Simulation summary

Q: What does a calculation of the electrons' pair interaction (RPA screening on LDA's bands) give for V3Cr3Ge2 (No. 155)?
A: The Coulomb parameter μ is 0.22.